DFT results

K2Zn(H2P2O7)2·2H2O in P-1
functional: r²SCAN with HSE06 band edges
remark: only lower bounds
n-type pinning energy below the conduction band minimum: 3.05 eV

Tl2GeSe3 in P-1, #2, hole trapped by its own lattice distortion
functional: r²SCAN+rVV10
remark: no self-trapped carrier was found
EST: 0.00 eV